Calculations on Mg₄AuZn (space group I422, tetragonal) with r2SCAN meta-GGA yield a nearest neighbours (Au–Zn) of 2.67 Å and a nearest neighbours (Mg–Au) of 2.81 Å.